Q: What does DFT (r2SCAN) give for amorphous indium gallium tin oxide with In:Ga:Sn = 4:1:1 (remark: a learned potential made the glass)?
A: The ⟨d(In–O)⟩ is 2.192 Å and the ⟨d(Sn–O)⟩ is 2.087 Å.